{"formula": "Br₂F₂PbSr", "sg": "P4mm", "case": "gap: HSE06", "xc": "the Bethe-Salpeter equation (on r²SCAN's bands)", "Bethe-Salpeter binding energy E_b of the first singlet exciton [eV]": 0.369, "energy offset ΔE of the lowest optically bright exciton from the lowest singlet state [meV]": 0.000, "energy difference ΔE between the first non-dark singlet state and the lowest singlet state [meV]": 0.000, "total oscillator strength of the lowest bright exciton [per nm³]": 0.61, "polarization-maximized oscillator strength of the lowest bright excitonic transition [per nm³]": 1.8, "singlet–triplet exchange splitting of the lowest exciton [meV]": 92.1}